Computed values

Al substituting for Cu at the coincidence interface of Al-terminated θ-CuAl2(001) with Ti(0001), most stable site, one antisite atom per 1.08 nm², matched at 3:15 surface cells, rotated by 15°, Ti strained by 0.1% and -3.6% / DFT (r2SCAN) (remark: an idealized interface, with no sites tried inside the Ti; the partner has distorted; the host has moments that may be an artifact; the interface was relaxed in a higher electronic state) / shortest Al-Al distance from the antisite atom 2.60 Å / shortest Al-Ti distance from the antisite atom 2.63 Å / shortest Al-Cu distance from the antisite atom 2.75 Å / Hirshfeld magnetic moment of the Al antisite atom 0.00 μB / Voronoi volume of the Al antisite atom 16.4 Å³
substitutional Al on Ru sites at the RuAl(110)/3C-SiC(111) interface (Si-terminated SiC), ground-state site, one antisite per 1.64 nm² of interface, 13:20 surface-cell match, rotation angle 16.1°, SiC under 0.8% and -1.3% in-plane strain / DFT (r2SCAN) (remark: an idealized interface, with no sites tried inside the SiC; the host has moments that may be an artifact) / shortest Al-Al distance from the antisite atom 2.59 Å / shortest Al-Ru distance from the antisite atom 2.62 Å / shortest Al-Si distance from the antisite atom 2.70 Å / shortest Al-C distance from the antisite atom 3.34 Å / Bader charge of the Al antisite atom 1.45 e / Hirshfeld magnetic moment of the Al antisite atom 0.00 μB